First-principles data

vanadium trialuminide (Al3V) in No. 139, V randomly substituted for Al, D022 structure, 6.2 per 100 lattice sites, or 8% of the Al sites, begun with parallel moments by DFT (PBEsol) -> typical V–V nearest-neighbor distance 2.69 Å, typical distance d(V–Al) to the closest Al atom 2.63 Å, typical Al–Al nearest-neighbor distance 2.65 Å